Simulation summary

formula; symmetry; theory; Bader volume averaged over Ca sites [Å^3]; Bader volume averaged over Rh sites [Å^3]; Bader volume averaged over Zn sites [Å^3]; Bader volume averaged over Sb sites [Å^3]
tetragonal calcium rhodium zinc antimonide (Ca2Rh4ZnSb3); P-4m2; r2SCAN; 14.1; 22.2; 14.8; 23.5